We ran LDA on wurtzite gallium arsenide [P6$_{3}$mc] (-0.75% axial strain in the [11$\bar{2}$0] direction) and found that its hole effective mass (harmonic mean over directions) is 0.081 m0, its strain energy per atom is 0.490 meV atom⁻¹ and its applied uniaxial stress (σ > 0 for tension) is -0.900 GPa. In the lab, unstrained GaAs (phase not stated) shows a hole mass of 0.082 m_e (smallest effective mass).

We ran mBJ on CdZn4S5 [P3m1] (+2% biaxial strain in the (0001) plane, other dimensions held) and found that its hole effective mass (harmonic mean over directions) is 0.928 m0.

We ran PBEsol on HfAl$_{2}$BaO$_{6}$ [P4/mmm] (P = 20 GPa) (remark: doubtful) and found that its hole effective mass (harmonic mean over directions) is 1.926 m0.

When sodium lanthanum oxide [R$\bar{3}$m] is calculated with PBEsol, the hole effective mass (harmonic mean over directions) is 1.200 m0.